According to HISS, C₁₀H₆B₂F₄N₄ (C2/m) (at p = 4 GPa) has a calculated band gap of 5.05 eV. According to r2SCAN, Sc₉Al₃N₂ (P-3m1) (-1.5% equibiaxial strain in (0001)) has a strain normal to the (0001) plane of 0.618 %. At the r²SCAN+D3(BJ) level, C₇H₁₀O₅ (P2₁) (at p = 1 GPa) shows a calculated smallest direct gap of 5.001 eV. According to r2SCAN, Mg2Ti4CN (P-3m1) (-3% uniaxial strain along [0001]) has a mean transverse strain of 0.333 %. At the HSE06 level, BaAlCuS₃ (Cmcm) shows a calculated smallest direct gap of 1.736 eV. At the PBEsol level, Ba₃Bi₂P₄ (C2/c) shows a hole mass (harmonic mean over directions) of 0.502 m_e. At the PBEsol level, Ta₃MnO₈ (Cm) (at the lattice parameters of V₃MnO₈) shows a net moment of 0.31 μB/atom. At the SCAN+rVV10 level, RbCuMnTe₂ (I-4m2) (under uniaxial strain of +1.2% in the [001] direction) shows a net moment of 1.00 μB/atom. At the rVV10 level, C24H12Cl4N4O2S8 (P-1) (at 1 GPa) (remark: without LO-TO splitting) shows a top optical phonon of 3204 cm-1. At the DD-RSH-CAM level, Ag₄SiGeS₆ (Cm) (at p = 8 GPa) shows a calculated smallest direct gap of 2.514 eV. According to LDA+SOC, Xe (Fm-3m) (at p = 4 GPa) has a calculated band gap of 5.53 eV. In experiments on Xe (fcc, Fm-3m) at ambient pressure, the band gap is 9.3 eV. According to PET-OMat-S (machine-learned potential), ScNi₂B₂C (I4/mmm) has a volume of 10.1 Å³/atom. At the r²SCAN+D4 level, B3Al3As2Sb4 (P3m1) shows a density of states within about 0.4 eV of the Fermi level of 0.154 states/eV per atom. At the HSE06 level, BaLa₂O₄ (Cmcm) (under uniaxial strain of -0.75% in the [100] direction) shows a calculated smallest direct gap of 3.925 eV. According to HSE06, Ba₄Sr₃MgGe₄ (Pm) has a calculated smallest direct gap of 0.501 eV. According to r2SCAN, LiTaTe₂ (P6₃/mmc) has a volume of 22.8 Å³/atom. According to PBEsol, NaSbV₄O₁₂ (P-1) (+2% equibiaxial strain in (001)) has a mean electron mass of 3.17 m_e. According to HSE06+D3, C₁₀H₁₄MgN₄O₈ (P-1) (+0.75% equibiaxial strain in (001)) has a lattice constant a of 5.295 Å, a lattice constant b of 7.341 Å, a lattice constant c of 9.462 Å, a density of 1.647 g/cm³, a mean distance to the nearest neighbour of 1.140 Å and a shortest distance from H to its first shell of neighbours of 0.973 Å. At the HSE06 level, Fe₂PdNi₆ (C2/m) (remark: doubtful: it includes the strain energy of another functional's geometry) shows an energy of formation of -0.17 eV/atom. At the MACE-MPA-0 (machine-learned potential) level, Sb₂InSn (Cmmm) shows a shear modulus (Hill average) of 19.97 GPa, a Young's modulus (Hill average) of 52.40 GPa, a highest zone-centre vibration of the computed cell of 105.2 cm⁻¹, a Poisson's ratio (Hill average) of 0.312, a longitudinal speed of sound in a polycrystal of 3.266 km/s and a transverse speed of sound in a polycrystal of 1.708 km/s. At the PBEsol level, Ta₃TiV₂Pt₂ (I4mm) (remark: without LO-TO splitting) shows a top optical phonon of 274 cm-1. According to LDA, LaCu₄In (Cmmm) (at the lattice parameters of LaPd₄In) has a density of states within about 0.2 eV of the Fermi level of 0.485 states/eV per atom. At the PBEsol+DMFT level, Ni₂AgS₄ (P2/m) shows a largest lasting moment of a d shell in the paramagnet of 0.096 μB, a largest instantaneous moment of a d shell of 1.118 μB and a mass enhancement of the quasiparticles of 1.119. According to B1WC, AgAuZnSiS₄ (I-4) (under biaxial strain of +2% in the (001) plane, other dimensions fixed) has a calculated band gap of 1.71 eV. At the SCAN level, RuNiCu (Imm2) (at p = 7.5 GPa) shows a calculated band gap of 0.00 eV. At the PET-MAD-S 1.6 (machine-learned potential) level, LaAlTiO5 (C2/c) (+3% biaxial strain in the (001) plane) shows an energy relative to the unstrained cell of 17.18 meV/atom and a mean in-plane stress, positive in tension of 6.965 GPa. According to sX-LDA, InBi (P4/nmm) has a calculated band gap of 0.00 eV. According to HSE06+D3, AlBrI₂ (P-1) (at p = 8 GPa) has a calculated smallest direct gap of 1.853 eV. At the rev-vdW-DF2 level, ZrSn2Se6 (P-3m1) shows a bulk modulus of 33 GPa. At the r2SCAN level, RbNiO₆I (P312) (remark: doubtful: two programs disagree under PBEsol) shows a median energy of the optical transitions of 4.146 eV. At the B3LYP level, RuAsSe (P2₁) (under biaxial strain of +3% in the (001) plane, other dimensions fixed) shows a calculated band gap of 2.07 eV. According to LDA, MnV₂S₆ (C2/m) has a density of states within about 0.2 eV of the Fermi level of 0.351 states/eV per atom, a spin polarisation near the Fermi level of -18.87 % and a largest spin moment on one atom of 1.173 μB.